First-principles data

orthorhombic aluminum indium arsenide (Al₃In₂As₅) in Imm2, orthorhombic by HSE06 => density 4.561 g/cm³, mean distance to the nearest neighbour 2.493 Å, lattice constant a 4.130 Å, lattice constant b 20.65 Å, lattice constant c 5.850 Å, mean distance from the In site to its 4 nearest neighbours 2.627 Å
tetragonal copper aluminum indium selenide (Cu₂AlInSe₄) in I4̄, tetragonal by r²SCAN => density 5.265 g/cm³, mean distance to the nearest neighbour 2.439 Å, lattice constant a 5.698 Å, lattice constant c 11.36 Å, mean distance from In to its 4 nearest neighbours 2.607 Å, mean distance from Al to its 4 nearest neighbours 2.411 Å
NaAu2Cl3 in I4/mmm by r²SCAN (remark: doubtful) => density 5.822 g/cm³, mean distance to the nearest neighbour 2.396 Å, lattice constant a 4.505 Å, lattice constant c 14.71 Å, mean distance from the Au site to its 6 nearest neighbours 2.919 Å
rhombohedral Ca₂BN₂I in R3̄m, rhombohedral by r²SCAN => density 3.361 g/cm³, mean distance to the nearest neighbour 2.023 Å, lattice constant a 3.943 Å, lattice constant c 27.06 Å, mean distance from the I site to its 6 nearest neighbours 3.319 Å
cubic Fe₄Si₃Ge in Im3̄m, cubic by r²SCAN => density 7.505 g/cm³, mean distance to the nearest neighbour 2.391 Å, lattice constant a 5.521 Å, mean distance from Si to its 8 nearest neighbours 2.391 Å, mean distance from Ge to its 8 nearest neighbours 2.391 Å
tetragonal Ba-Au-Zn compound BaAuZn₃ in I4mm, tetragonal by r²SCAN => density 7.945 g/cm³, mean distance to the nearest neighbour 2.780 Å, lattice constant a 4.512 Å, lattice constant c 10.89 Å, mean distance from the Zn site to its first shell of neighbours 2.628 Å
orthorhombic gallium sesquiselenide in Imm2, orthorhombic by r²SCAN => density 4.946 g/cm³, mean distance to the nearest neighbour 2.382 Å, lattice constant a 3.856 Å, lattice constant b 11.65 Å, lattice constant c 5.627 Å, mean distance from the Se site to its first shell of neighbours 2.428 Å
orthorhombic Ba₂GeS₄ in Ama2, orthorhombic by r²SCAN => density 3.852 g/cm³, mean distance to the nearest neighbour 2.452 Å, lattice constant a 10.25 Å, lattice constant b 10.71 Å, lattice constant c 7.471 Å, mean distance from the Ge site to its 4 nearest neighbours 2.230 Å; vs experiment: Ba2GeS4 (orthorhombic, Pnma): density 4.15 g/cm³
trigonal sodium iridium sulfide (NaIrS₂) in P3̄m1, trigonal by r²SCAN => density 6.458 g/cm³, mean distance to the nearest neighbour 2.523 Å, lattice constant a 3.643 Å, lattice constant c 6.248 Å, mean distance from the Na site to its 8 nearest neighbours 2.935 Å
trigonal scandium silver telluride (ScAgTe₂) in P3̄m1, trigonal by r²SCAN => density 6.387 g/cm³, mean distance to the nearest neighbour 2.968 Å, lattice constant a 4.214 Å, lattice constant c 6.900 Å, mean distance from the Te site to its 5 nearest neighbours 2.977 Å
Sr3Mg2As4 in C2/m by r²SCAN => density 4.242 g/cm³, mean distance to the nearest neighbour 2.788 Å, lattice constant a 16.37 Å, lattice constant b 4.435 Å, lattice constant c 7.105 Å, β of the conventional cell 112.0 °
monoclinic Au₂CdSiSe₂STe in Cm, monoclinic by HSE06 => density 6.673 g/cm³, mean distance to the nearest neighbour 2.363 Å, lattice constant a 9.116 Å, lattice constant b 8.176 Å, lattice constant c 7.219 Å, β of the conventional cell 128.0 °